amorphous InGaZnO4 (a-InGaZnO4), O atom (neighbours In at 2.05 Å (which has 5 O), In at 2.10 Å (5 O), In at 2.15 Å (5 O)), quenched sample no. 4, free of defects, convolved with a 1 eV broadening function, energies calibrated on the observed peak of ZnO by r2SCAN with half a core hole (remark: such values missed their lab check; a learned potential made the glass) → onset energy of the oxygen K-edge NEXAFS spectrum at the 0.25 Mb level 531.13 eV, centroid energy of the O K-edge absorption spectrum between 528 and 548 eV 538.32 eV, O K-edge XANES peak energy (peak 1 of 5) 532.8 eV, energy of the 2nd of 5 peaks in the O K-edge XANES 536.0 eV, photon energy at the 3rd of 5 O K-edge absorption maxima 538.1 eV, X-ray absorption peak energy Ep (O K edge, 4th of 5 peaks) 540.3 eV